First-principles data

Formula  Case  Theory  Remark  Initial-state O 1s binding-energy shift (relative to its element's mean in the defect-free film) [eV]  Initial-state O 1s binding-energy shift (relative to the same atom without the defect) [eV]
amorphous InGaZnO4 of low density (4.75 g/cm³)  O atom (bonded to 2 Ga and 1 Zn; 2.84 Å from the defect) at interstitial H (charge -1; as H on metal; nearest metals Ga at 1.6 Å, Ga at 3.3 Å, Zn at 3.5 Å, Zn at 3.5 Å and Ga at 3.6 Å)  r2SCAN  not checked against measurements; a learned potential made the glass; usually not the lowest form at this charge; includes a lasting rearrangement of the glass; without the cell's charged background, about 0.2 eV higher per unit of positive charge; with the core hole its sign may differ  -0.30  0.02
amorphous phase of In-Ga-Zn-O with 1:3:2 cation stoichiometry  O atom (bonded to 2 Ga and 1 Zn; 3.01 Å from the defect) at interstitial H (charge +1; as a hydroxyl; nearest metals Ga at 2.5 Å, Zn at 2.6 Å, Zn at 2.6 Å, Zn at 2.7 Å and Zn at 2.7 Å)  r2SCAN  not checked against measurements; a learned potential made the glass; without the cell's charged background, about 0.2 eV higher per unit of positive charge; with the core hole its sign may differ  0.39  0.03
non-crystalline In2O3  O atom (bonded to 4 In; 2.75 Å from the defect) at interstitial H (charge -1; as H on metal; nearest metals In at 1.8 Å, In at 2.3 Å, In at 2.5 Å, In at 2.5 Å and In at 3.2 Å)  r2SCAN  not checked against measurements; a learned potential made the glass; usually not the lowest form at this charge; without the cell's charged background, about 0.2 eV higher per unit of positive charge; with the core hole its sign may differ  -0.56  0.17
amorphous phase of In-Ga-Zn-O with 4:1:1 cation stoichiometry  O atom (bonded to 4 In; 2.22 Å from the defect) at an O vacancy (charge 0; the missing O was bonded to 4 In; nearest metals In at 1.7 Å, In at 1.9 Å, In at 2.4 Å, In at 2.7 Å and In at 3.5 Å)  r2SCAN  not checked against measurements; a learned potential made the glass; with the core hole its sign may differ  0.47  0.60
amorphous phase of In-Ga-Zn-O with 4:2:3 cation stoichiometry  O atom (bonded to 2 In and 1 Zn; 2.76 Å from the defect) at an O vacancy holding two H (charge +2; as one H on metal and a hydroxyl; the missing O was bonded to 4 In; nearest metals In at 2.1 Å, In at 2.3 Å, In at 2.6 Å, In at 2.6 Å and In at 3.3 Å)  r2SCAN  not checked against measurements; a learned potential made the glass; without the cell's charged background, about 0.2 eV higher per unit of positive charge; with the core hole its sign may differ  0.00  0.64
a-InZnO (In:Zn = 1:3)  O atom (bonded to 2 In and 1 Zn; to 3 In and 1 Zn without the defect; 3.66 Å from the defect) at interstitial H (charge -1; as a hydroxyl; nearest metals Zn at 2.4 Å, Zn at 2.4 Å, In at 2.5 Å, In at 2.6 Å and Zn at 3.4 Å)  r2SCAN  not checked against measurements; a learned potential made the glass; it may ionize in a larger cell; metals trap two of the electrons, and in HSE06 such forms are almost never as stable as charge +1; without the cell's charged background, about 0.2 eV higher per unit of positive charge; with the core hole its sign may differ  -0.33  -0.63
amorphous phase of In-Ga-Zn-O with 2:1:3 cation stoichiometry  O atom (bonded to 2 In and 1 Zn; 3.30 Å from the defect) at interstitial H (charge +1; as a hydroxyl; nearest metals In at 2.3 Å, Zn at 2.5 Å, In at 2.6 Å, Zn at 3.0 Å and In at 3.1 Å)  r2SCAN  not checked against measurements; a learned potential made the glass; without the cell's charged background, about 0.2 eV higher per unit of positive charge; with the core hole its sign may differ  -0.68  0.18
amorphous phase of In-Ga-Zn-O with 1:1:2 cation stoichiometry  O atom (bonded to 3 In and 1 Zn; 3.07 Å from the defect) at an O vacancy holding one H (charge +1; as H on metal; the missing O was bonded to 1 In and 2 Zn; nearest metals Zn at 1.8 Å, Zn at 1.9 Å, In at 2.8 Å, Zn at 2.8 Å and Zn at 3.3 Å)  r2SCAN  not checked against measurements; a learned potential made the glass; without the cell's charged background, about 0.2 eV higher per unit of positive charge; with the core hole its sign may differ  0.23  0.38
amorphous phase of In-Ga-Zn-O with 1:3:6 cation stoichiometry  O atom (bonded to 4 Zn; 3.36 Å from the defect) at an O vacancy holding two H (charge +2; as one H on metal and a hydroxyl; the missing O was bonded to 1 Ga and 3 Zn; nearest metals Ga at 1.7 Å, Zn at 2.0 Å, Zn at 2.1 Å, Zn at 2.4 Å and Ga at 3.3 Å)  r2SCAN  not checked against measurements; a learned potential made the glass; includes a lasting rearrangement of the glass; without the cell's charged background, about 0.2 eV higher per unit of positive charge; with the core hole its sign may differ  0.10  0.19